Relaxed structures from a DFT study of the gas-phase protolysis GaF3 + CH3CH(CH3)OH → Ga(CH3CH(CH3)O)F2 + HF

They can include metastable forms and fragments. Learned potentials proposed many of the starting structures.

A free molecule (3 C, 2 F, 1 Ga, 7 H and 1 O atoms, singlet), relaxed in ωB97X-D3(BJ):
14
pbc="F F F"
Ga 1.871 1.087 -0.053
C -0.094 -1.493 -0.259
H 0.346 -1.127 -1.203
H 0.613 -2.188 0.219
H -1.009 -2.052 -0.514
C -0.409 -0.329 0.673
H -0.857 -0.724 1.601
C -1.364 0.681 0.05
H -0.945 1.086 -0.888
H -2.33 0.212 -0.192
H -1.55 1.514 0.746
O 0.801 0.315 1.103
F 1.591 1.173 -1.774
F 3.336 1.845 0.49

The reactants' complex (3 C, 3 F, 1 Ga, 8 H and 1 O atoms, singlet), relaxed in ωB97X-D3(BJ):
16
pbc="F F F"
Ga -1.217 -1.699 0.716
F -1.452 -0.424 1.91
F -2.64 -2.171 -0.207
F -0.03 -2.917 1.137
C -0.255 1.681 -0.403
H -0.805 1.591 0.546
H 0.437 2.534 -0.333
H -0.969 1.896 -1.214
C 0.531 0.412 -0.679
H 1.052 0.476 -1.648
C 1.513 0.039 0.414
H 1.983 -0.933 0.207
H 1.01 -0.008 1.393
H 2.3 0.805 0.472
O -0.392 -0.726 -0.819
H -1.066 -0.556 -1.492
